{"compound": "antipolar Pbca phase of Hf0.5Zr0.5O2 with 6.25% cation-site La and 3.12% anion-site H substitution", "system": "stress-free, one quasi-random Hf15Zr15La2O62H2 cell", "method": "DFT-r2SCAN", "remark": "not checked against measurements", "energy above the polar orthorhombic phase (Pca2_1) [meV per formula unit]": -6.0}